At the r²SCAN level, a substitutional gold impurity at the carbon site in niobium(IV) carbide in Fm$\bar{3}$m (rich limits from the elemental reference phases or the onset of spontaneous vacancy formation, neglecting secondary compound phases) (remark: not checked against measurements) shows a defect formation energy of dissolved Au, Nb-rich chemical potentials, bulk Au reference of 4.26 eV and a defect formation energy of dissolved Au, C-rich chemical potentials, bulk Au reference of 4.32 eV.

At the r²SCAN level, Zn and Ge co-doped wurtzite GaN (12.5% and 12.5% of cation sites, respectively) (cell and ions relaxed to zero stress, single Ga$_{36}$Zn$_{6}$Ge$_{6}$N$_{48}$ SQS cell) (remark: not checked against measurements) shows a piezoelectrically stiffened longitudinal sound velocity along the c axis of 7.93 km/s.